HfSc₂O₅ in No. 36, -3.6% uniaxial strain parallel to [100] by GGA-PBEsol → cell volume per atom 13.1 Å3/atom
Ti2N2O in Cmc21 by GGA-PBEsol → B0 104 GPa
Ta₂LiCsO₆ in No. 155, cell parameters taken from RbLiTa₂O₆ by GGA-PBEsol → average nearest-neighbor distance 2.109 Å, average Cs-site bond length (12 nearest neighbors) 2.807 Å
Sn₃PbSr₂O₉ in No. 123, at a pressure of 4 GPa by GGA-PBE → cell volume per atom 13.6 Å3/atom